With r2SCAN, we obtain for wurtzite-type AlN with lithium substituted on 12.5% and silicon on 25% of the cation sites (stress-free, one quasi-random Al30Si12Li6N48 cell, uniform polarization reversal through the layered hexagonal structure) (remark: the same calculation in r2SCAN+rVV10 missed its lab check; real films switch at far lower fields) an intrinsic coercive field from the maximum slope of the switching path, forward of 31.8 MV/cm and an Ec (intrinsic, max. path slope, backward) of 31.8 MV/cm. Calculations on the second transition state for Si–O bond breaking in aqueous SiO2 etching by H2O with the aid of NH3 (cluster model Si(OSiH3)3-OH) (3 further explicit waters, etchant at 1 mol/L, associative path; at this point: H transfer) with ωB97M-V/SMD//B3LYP-D4 yield a bond order (Wiberg) of the Si–O linkage to the departing fragment of 0.67, a partial charge on the central Si from IAO population analysis of 1.86 e and a charge of the departing O atom in the intrinsic atomic orbital basis of -0.87 e. Calculations on a surface Zn atom (bonded to H and 2 O; 0.3 Å above the adsorbate-free surface's top heavy atom) beside reacted Si2H6 (split into H4Si2 (on O and Zn) and 2 × H (on Zn)) on bare wurtzite ZnO(10-10) (coverage 0.75 per nm²) with PBEsol ΔSCF on r2SCAN+rVV10 geometries (remark: its lab check passed, but had no case like this; its calibration, in a metal, may not carry over; other products may be lower) yield a Zn 2p3/2 binding energy (referenced to the vacuum level of the adsorbate-free surface, calibrated to one measured line) of 1026.50 eV. With r2SCAN, we obtain for a Ga atom (neighbours O at 1.81, 1.89 and 1.92 Å; H at 1.54 Å; nearest metal Ga at 2.93 Å; 1.54 Å from the defect) at an O vacancy with two H 3.5 and 4.1 Å away (charge 0; as two H on metals; the missing O was bonded to 1 In and 2 Ga; the metals nearest to the vacant site are Ga at 2.0 Å, In at 2.0 Å, Ga at 2.3 Å, In at 3.0 Å and In at 3.5 Å) in amorphous In-Ga oxide (In:Ga = 1:2) (remark: not checked against measurements; a learned potential made the glass; with the core hole its sign may differ) a Ga 1s XPS binding energy shift (initial-state approximation) referenced to the mean of all Ga sites in the defect-free film of 0.00 eV and a Ga 1s binding energy shift in the initial-state approximation, relative to the same atom without the defect of -0.20 eV. Calculations on the aqueous cleavage of the Ge-Si bond of Ge(SiH3)(OH)2-SiH3 (a cluster model of SiGe) by OH⁻ (4 further explicit waters, etchant at 1 mol/L, associative path) with LC-ωPBE-D3(BJ)/SMD//B3LYP-D4 (remark: this method missed its lab check; ωB97M-V's barriers for Ge and SiGe are far above those from measured etch rates) yield an effective activation Gibbs energy at 25 °C (maximum rise above the lowest preceding minimum, reactants included) of 88.7 kJ/mol and a lg(k/s⁻¹) per bond from Eyring theory at 25 °C and c(etchant) = 1 mol/L of -2.8. With r2SCAN+rVV10, we obtain for SiMe2(NMe2)2 adsorbed on fluorinated rutile SnO2(110), with 4.7 terminal F and 4.7 bridging F per nm² (coverage 0.78 per nm², intact) (remark: the gap nearly closes, so it's sensitive to the cell and method) an adsorbate net charge from Bader analysis of 0.98 e, an E_vac(after adsorption) − E_vac(before adsorption) of -3.54 eV and a modulus of the adsorbate's Hirshfeld-projected spin magnetic moment of 1.00 Bohr magnetons. With LAK on r2SCAN geometries, we obtain for an O atom (bonded to 2 In, 1 Ga and 1 Zn at 2.01 to 2.23 Å) in a-In–Ga–Zn–O with cation ratio In:Ga:Zn = 1:2:1 (defect-free, quenched sample 7) (remark: such values missed their lab check; a learned potential made the glass) a ¹⁷O quadrupolar coupling constant C_Q of -1.96 MHz. Calculations on the complex formed by F at the O position and B at the Mg position in magnesium oxide (charge -1, C1 but nearly Cs symmetry) with r2SCAN yield a length of the defect's B-O bond of 1.418 Å, an average F–Mg bond length over 2 bonds to the defect F of 1.901 Å and a total spin magnetic moment of 1 Bohr magnetons. Calculations on Hg at the Ge position in argutite (germanium dioxide) (net spin 0 μB at charge +2 and 1 μB at charge +1) with DD-r2SCAN (remark: such values missed their lab check) yield an energy released on relaxing charge state +2 from the equilibrium geometry of charge state +1 to its own of 0.85 eV, an electron–phonon coupling strength (Huang–Rhys factor) in charge state +2, from the geometry of charge state +1 of 12, a ħω_eff, charge state q = +2, along the +2/+1 configuration coordinate of 60 meV, an energy released on relaxing charge state +1 from the equilibrium geometry of charge state +2 to its own of 0.96 eV, an electron–phonon coupling strength (Huang–Rhys factor) in charge state +1, from the geometry of charge state +2 of 14 and a ħω_eff, charge state q = +1, along the +2/+1 configuration coordinate of 64 meV. With r2SCAN, we obtain for N on S's site next to Ta on W's site in 2H-WS2 (P63/mmc) (2H polytype, at the measured lattice, charge 0, Cs symmetry, local vibrational mode: the 4th highest of 4, mostly of atoms other than the defect's N, in a phonon gap) (remark: its lab check passed, but had no case like this) a harmonic vibrational wavenumber of 201 cm⁻¹. Calculations on La at the Hf position in HZO (No. 7) (net spin 1 μB at charge 0 and 0 μB at charge -1) with DD-r2SCAN (remark: the same atoms are lower as another defect) yield an acceptor level (0/-1) above Ev of 1.11 eV and an acceptor level (0/-1) below Ec of 5.22 eV. With HSE06, we obtain for interstitial Fe in zinc-blende GaAs (F-43m) (charge +1, spin 3/2, about C3v symmetry, nucleus: Ga with 4 As at 2.41 to 2.53 Å and 1 Fe at 2.56 Å, 2.56 Å from the atom with the most spin, mean of 3 alike) a Voronoi spin population of the atom of -0.004 electrons, a s contribution to the site's PAW-sphere spin magnetisation of -0.003 electrons, a net p-electron spin within the atom's projector augmented-wave sphere of -0.002 electrons and a d-projected spin magnetization within the atom's PAW sphere of -0.003 electrons. Calculations on Si substituting for Hf at the (101) twin boundary in monoclinic HfO2 (charge 0, one solute atom per 0.82 nm²) with r2SCAN (remark: not checked against measurements) yield a Rice-Wang change in work of separation per solute atom, solute at its most stable site on either fracture surface (negative if embrittling) of -1.01 eV, a change in work of separation per unit area (solute at its most stable site on either fracture surface) of -0.20 J/m2 and an E_seg^FS (substitutional in bulk HfO2 → lowest-energy site on either fracture surface, negative = bound) of -2.16 eV. Calculations on the gas-phase ligand exchange CuI + SiCl4 → CuCl + SiCl3I with transition-state theory with Eckart tunneling on ωB97M-V//ωB97X-D3(BJ) (remark: not checked against measurements) yield a log10 P_rxn (per collision, T = 100 °C, high-pressure limit) of -12.6, a log10 P_rxn (per collision, T = 200 °C, high-pressure limit) of -10.8, a log10 P_rxn (per collision, T = 300 °C, high-pressure limit) of -9.6 and a log10 P_rxn (per collision, T = 400 °C, high-pressure limit) of -8.8. With PBEsol, we obtain for adsorbed C* on the (111) facet of iridium (No. 225) (unreconstructed, with the B step (close-packed, with a triangular microfacet), on the vicinal (332) surface with terraces 12.5 Å wide, one C per 8.1 Å of step) (remark: the same calculation in r2SCAN+rVV10 missed its lab check) an E_terrace − E_step (total energies at the most stable site of each kind, positive if the step is preferred) of 0.19 eV, a step energy change Δβ per unit length (C moved from terrace to step) of -23 meV/Å, a dilute-limit Boltzmann estimate of log10(best step site occupancy/best terrace site occupancy) at 25 °C of 3.2, a dilute-limit Boltzmann estimate of log10(best step site occupancy/best terrace site occupancy) at 200 °C of 2.0 and a dilute-limit Boltzmann estimate of log10(best step site occupancy/best terrace site occupancy) at 400 °C of 1.4. With LAK on r2SCAN geometries, we obtain for an In atom (neighbours O at 2.08, 2.15, 2.22, 2.24 and 2.62 Å; nearest metal In at 3.13 Å; 3.65 Å from the defect) with the most spin in its sphere at an O vacancy (charge +1; the missing O was bonded to 3 In; nearest metals In at 2.2 Å, In at 2.3 Å, In at 2.8 Å, Zn at 3.6 Å and In at 3.7 Å) in a-In–Ga–Zn–O with cation ratio In:Ga:Zn = 10:1:1 (remark: a learned potential made the glass; it may ionize in a larger cell; this form is never the stable one in HSE06) an atomic s spin population ρs in the PAW sphere of 0.100 electrons, an α minus β p-electron population in the atom's PAW sphere of 0.059 electrons and a d spin density integrated over the atom's PAW sphere of 0.002 electrons. With ωB97X-V, we obtain for the transition state of the gas-phase abstraction Ni(tmeda)Cl2 + OH → Ni(CH3N(CH2)CH2CH2N(CH3)CH3)Cl2 + H2O (doublet path; tmeda: tetramethylethylenediamine) (remark: spin-contaminated) an absolute value of the imaginary frequency of 1303 cm⁻¹, an additional inter-reactant Ni–O bond distance of 1.86 Å, a Mayer bond order of the additional Ni–O bond between the two reactants of 0.72, an overall charge on the first reactant's atoms by Hirshfeld (stockholder) partitioning of 0.14 e and an excess of spin-up over spin-down electrons on the first reactant's atoms of 0.81. With HSEsol, we obtain for the complex formed by P at the Si position and Al at the Si position in hafnium silicate (No. 141) (in its lowest form at each charge) (remark: not checked against measurements) a V_rel (q = +1, EF = VBM) of 3.2 Å³ and a relaxation volume in charge state +1 with the Fermi level at the conduction band minimum of 6.8 Å³. Calculations on the complex formed by a substitutional Zn atom and a substitutional Se atom in silicon (charge +1, spin 1/2, about Cs symmetry, nucleus: Zn with 3 Si at 2.33 to 2.40 Å and 1 Se at 2.62 Å, part of the defect, 2.4 Å from the atom with the most spin) with r2SCAN on HSE06 geometries (remark: probably depends on the cell's size) yield a Voronoi spin population of the atom of 0.091 electrons. With r2SCAN+rVV10, we obtain for a C atom (bonded to 3 C and Ru) of intact adsorbed Ru(EtCp)2 on bare Mo(110) (coverage 0.89 per nm²) (remark: partly dissociated, with a bond stretched by over 18%) a shortest C-C bond distance of 1.42 Å, a longest C–C bond length of 1.49 Å, a C–Ru bond length of 2.32 Å and a height z (z = 0 at the top heavy atom of the adsorbate-free surface) of 3.6 Å. With ωB97M-V/SMD//B3LYP-D4, we obtain for Y-O bond breaking by OH⁻(aq) in Y2O3 modeled as an YCl2(H2O)-OY(OH)2(H2O) cluster (3 further explicit waters, etchant at 1 mol/L, hydrolysis) (remark: this method missed its lab check; the metal has fewer neighbors than in many solids, so may react far more easily than its film; the metal may hold too few waters; ωB97M-V's barriers on metals are below measured ones; forms with a further bridge, which can be much lower, were left out) a gas-phase electronic contribution to ΔG‡ at 25 °C of 55.7 kJ/mol, an implicit-solvent correction to the activation free energy at 25 °C of -6.1 kJ/mol, a zero-point energy contribution to the Gibbs free energy of activation at 25 °C of -0.3 kJ/mol, a thermal enthalpy term ΔH‡_therm of the Gibbs energy of activation at 25 °C of -0.1 kJ/mol and a −TΔS contribution to ΔG‡ at 25 °C of -1.0 kJ/mol. Calculations on a shorted metal-ferroelectric-metal structure of Pca2_1 HfO2(111) with Ru(0001) as top and bottom electrodes (6 cation planes thick, hcp Ru strained to fit the film, abrupt single-domain model, polarization counted from cubic fluorite, with 1/2 F added for each outermost cation at its top interface, at the top electrode) with LDA on r2SCAN+rVV10 geometries (remark: the same calculation in r2SCAN+rVV10 missed its lab check; includes any change in the interface's bonding) yield a change in electron Schottky barrier height on polarization reversal (P away from minus toward the electrode) of 0.32 eV. Calculations on parallel CdI2-type ZnBr2-on-PtSe2 bilayer, AbC AbC stacked (sites lettered from the bottom, anions in capitals, strained to a common lattice) with rev-vdW-DF2 (remark: not checked against measurements) yield an absolute VBM position (referenced to the vacuum above) of -5.672 eV and a conduction band edge with respect to the vacuum level above the slab of -4.322 eV. With PBEsol on HSE06 geometries, we obtain for Cd on Ga's site next to Mn on Ga's site in wurtzite GaN (P63mc) (charge -1, spin 2, about Cs symmetry, nucleus: N with 1 Mn at 1.87 Å, 2 Ga at 1.90 Å and 1 Cd at 2.22 Å, 1.87 Å from the atom with the most spin) (remark: the sign means little, as η is near 1) a ¹⁴N nuclear quadrupole coupling constant of 1.01 MHz. With r2SCAN with semicore states, we obtain for an O atom (bonded to 1 In and 2 Ga at 1.87 to 2.15 Å) in a-In–Ga–Zn–O with cation ratio In:Ga:Zn = 1:4:1 (defect-free, quenched sample 5) (remark: such values missed their lab check; a learned potential made the glass) a ¹⁷O quadrupolar coupling constant C_Q of 3.25 MHz. Calculations on the fcc Rh(111) / Ti-terminated C49 TiSi2(010) junction (listed from the bottom up, matched at 12:6 surface cells, strained by up to 1.8%, each crystal's close-packed rows turned from the last one's by 14°) with r2SCAN (remark: this method missed its lab check; an idealized interface) yield an adhesion work of TiSi2 atop Rh of 4.20 J/m2. With PBEsol ΔSCF on r2SCAN+rVV10 geometries, we obtain for a C atom (bonded to 2 C and Si) of intact adsorbed SiPh(OMe)3 on bare (111)-oriented copper surface (coverage 0.67 per nm²) (remark: its lab check passed, but had no case like this) a C 1s binding energy (referenced to the Fermi level, calibrated to one measured line) of 284.27 eV. Calculations on NbN (Fm-3m) (in tension along [211], other stresses relaxed) with PBEsol (remark: in r2SCAN the structure is unstable, or nearly so, even before it's strained) yield a tensile stress (true) at 1% extension of 2.36 GPa, a tensile stress (true) at 2.5% extension of 6.16 GPa, a tensile stress (true) at 5% extension of 12.4 GPa, a tensile stress (true) at 7.5% extension of 17.4 GPa, a tensile stress (true) at 10% extension of 20.0 GPa and a tensile stress (true) at 12.5% extension of 22.8 GPa. Calculations on outward diffusion of H at the Si-terminated TaSi2(10-12) surface (1.0 H atoms/nm², from its most stable site 2.15 to 4.3 Å deep to that up to 2.15 Å deep) with BEEF-vdW on rescaled rev-vdW-DF2 geometries (remark: not checked against measurements; not the effective barrier, as the route passes a lower minimum that would trap the atom) yield a transition-state energy relative to the initial state, excluding zero-point energy of 0.37 eV. Calculations on niobium trialuminide (No. 139) (D022 structure, in uniaxial strain normal to (110), lateral lattice held) with r2SCAN yield a tensile stress (true) at 18% extension of 27.6 GPa, a tensile stress (true) at 21% extension of 28.3 GPa, a tensile stress (true) at 24% extension of 28.3 GPa and a tensile stress (true) at 27% extension of 27.7 GPa. Calculations on gaseous SbHBr (name: bromohydridoantimony) with binary-encounter-Bethe (BEB) theory on G0W0 levels//ωB97X-D3(BJ) (remark: not checked against measurements) yield a total electron-impact ionization cross section Q_ion(70 eV) of 9.75 Å², a total electron-impact ionization cross section Q_ion(100 eV) of 8.86 Å², a total electron-impact ionization cross section Q_ion(200 eV) of 6.38 Å², a total electron-impact ionization cross section Q_ion(500 eV) of 3.47 Å² and a total electron-impact ionization cross section Q_ion(1000 eV) of 2.04 Å². Calculations on Zn impurity in RuTi (No. 221) (rich limits set by the pure elements or spontaneous vacancies, ignoring other compounds) with PBEsol on r2SCAN geometries (remark: the same calculation in r2SCAN missed its lab check; may not be converged with the cell's size; this route is in doubt) yield an equilibrium activation energy Q for diffusion via Ti vacancies in the Ru-rich limit, measured from its lowest-energy site of 5.21 eV and an equilibrium activation energy Q for diffusion via Ti vacancies in the Ti-rich limit, measured from its lowest-energy site of 7.76 eV.